Computed values

According to HSE06 + spin-orbit coupling, holes in ZnTe (F-43m) has a Seebeck coefficient (1e+18 cm⁻³ doping, 600 K) of 545 uV/K, a Seebeck coefficient (1e+19 cm⁻³ doping, 600 K) of 348 uV/K, a Seebeck coefficient (1e+20 cm⁻³ doping, 600 K) of 167 uV/K and a Seebeck coefficient (1e+21 cm⁻³ doping, 600 K) of 56 uV/K.
According to r2SCAN, Mg4O9V2 (P-3c1, No. 165) (at T = 600 K) has a cubic force at classical thermal amplitudes (% of harmonic) of 21, a four-phonon percentage of the total scattering rate of heat-carrying phonons of 24 and a coherences' conductivity κ_C as a percentage of total lattice thermal conductivity of 43.
According to PBEsol on HSE06 bands, holes in the valence band of MgO2 (Pa-3, No. 205) (remark: The power factor isn't converged with the carriers' mesh of wavevectors; At their thermal speed the carriers would travel less than 0.5 nm between collisions, so transport in bands, which the calculation assumes, doesn't hold) has an all-valley density-of-states mass m_DOS at 300 K of 8.7 m0, an effective DOS at 300 K of 65 ×10¹⁹ per cm³, a model-predicted Seebeck coefficient α at a doping level of 1e18 cm⁻³ and T = 300 K of 710 uV/K, a calculated maximum power factor S²σ at T = 300 K of 7.7 μW/(cm K²), an ε_∞ of 2.70 and an ε_s of 6.2.
According to r2SCAN, orthorhombic AgGaS2 has an rms displacement of S along the a axis at 298 K of 0.118 Å, a S rms displacement from equilibrium along b, ⟨u_b²⟩^(1/2), at 298 K of 0.109 Å and an rms displacement of S along c at 298 K of 0.109 Å.
According to r2SCAN, B2BaHfO6 (R-3, No. 148) (remark: without LO-TO splitting) has a maximum zone-center phonon frequency (no LO-TO splitting) of 1263 cm⁻¹.
At the r2SCAN level, Mg2InVO6 (R3) shows an elastic stiffness constant C15 of -7.4 GPa.
At the r2SCAN level, Nb5S4 (I4/m) shows a phonon energy at which the cumulative resistivity at 77 K reaches 50% of its total of 12 meV.
At the r2SCAN + spin-orbit coupling level, holes in the valence band of Ba3HfO9Sn2 (P-3m1, No. 164) shows a highest power factor normalised by the relaxation time at 300 K of 33 ×10¹⁰ W/(m K² s), a highest power factor normalised by the relaxation time at 600 K of 52 ×10¹⁰ W/(m K² s) and a highest power factor normalised by the relaxation time at 900 K of 60 ×10¹⁰ W/(m K² s).